Ga₂AuTe₄ in P-42m, no. 111 was studied in r²SCAN+rVV10, where its Vzz(Au) equals -8.13 ×10²¹ V/m², its (Vxx − Vyy)/Vzz at the Au site equals 0.00, its Au NQCC (absolute value) equals 108 MHz and its Au NQR frequency ν_NQR (highest line) equals 53.8 MHz.
Within r2SCAN, Ir₂RhFe in P4/mmm, no. 123 is found to have an Ir NQCC (absolute value) of 97.7 MHz and an Ir NQR frequency ν_NQR (highest line) of 48.9 MHz.
Recoil-free γ-ray resonance absorption by gold-197 in Sn₂AuPdSr in P4/nmm, no. 129 was studied in r2SCAN, where its Mössbauer quadrupole splitting of gold equals -0.46 mm/s, its Vzz(Au) equals -4.32 ×10²¹ V/m² and its (Vxx − Vyy)/Vzz at the Au site equals 0.00.
Within HSE06 + spin-orbit coupling, holes in the valence band of CuAu-type copper indium diselenide is found to have a peak τ-scaled power factor σS²/τ at 300 K of 9.8 ×10¹⁰ W/(m K² s), a peak τ-scaled power factor σS²/τ at 600 K of 33 ×10¹⁰ W/(m K² s) and a peak τ-scaled power factor σS²/τ at 900 K of 62 ×10¹⁰ W/(m K² s).
Within r²SCAN with HSE06 band edges, interstitial Cu in cristobalite-type BPO4 in I-4 (remark: further charges may be stable) is found to have a 0–0 transition energy for electron capture starting from charge state +2 of 7.45 eV, a relaxation energy for electron capture in charge state +2 of 0.97 eV, a mean energy of the phonons coupled to electron capture by a center of charge +2 of 100 meV, a free-to-bound emission peak (radiative electron capture, initial q = +2) of 6.48 eV and a photoluminescence linewidth at 300 K for recombination of a conduction-band electron with the defect in charge state +2 of 0.75 eV.
Ga₂InAs₃ in Cc, no. 9 was studied in r²SCAN+rVV10 and r²SCAN, where its polaron-renormalised hole mass equals 0.38 m0.
Li₂PO₂N in Cmc2₁, no. 36 was studied in r2SCAN (remark: signs depend on the cell's orientation), where its electronic EO coefficient r33^el equals -0.16 pm/V.
Within r²SCAN+rVV10 with HSE06 band edges, Fddd Sc2S3(001) on R-3m Bi2Te3(0001) is found to have a barrier height for holes going from Sc₂S₃ to Bi₂Te₃ of -0.44 eV and a barrier height for electrons going from Bi₂Te₃ to Sc₂S₃ of 1.41 eV.